Simulation summary

rev-vdW-DF2 gives HCN(ads) on N-precovered Ru(0001) with an N areal density of 5.9 × 10^14 cm⁻² (surface cell area 1.02 nm²) a net charge of the adsorbed species by Bader analysis of -0.63 e, a work-function difference between the surface with and without the adsorbate of -0.19 eV and an ω_max of the adsorbate (harmonic) of 2990 cm^-1.